DFT results

[HSE] 4H-SiC, Mg–O complex (Mg_Si–Oᵢ), 4H polytype, charge +1, spin 1/2, on the quasi-cubic site of Si, about C1 symmetry, nucleus: C with 3 Si at 1.86 to 1.87 Å and 1 Mg at 2.10 Å, with the most spin: A_iso(¹³C) = 49.3 MHz, dipolar part of the ¹³C hyperfine interaction, (A∥ − A_iso)/2 = 51.6 MHz, atomic spin population (Voronoi partitioning) = 0.542 electrons, l = 0 projected spin population in the atom's PAW sphere = 0.017 electrons, Np↑ − Np↓ in the atom's PAW sphere = 0.291 electrons
[DD-PBE0 on HSE06 geometries] cubic diamond (C), substitutional Zn dopant, charge 0, spin 1, about C2v symmetry, nucleus: C with 4 C at 1.50 to 1.56 Å, 1.5 Å from the atom with the most spin, mean of 2 alike: A_iso(¹³C) = -5.61 MHz, dipolar part of the ¹³C hyperfine interaction, (A∥ − A_iso)/2 = 1.32 MHz, atomic spin population (Voronoi partitioning) = 0.013 electrons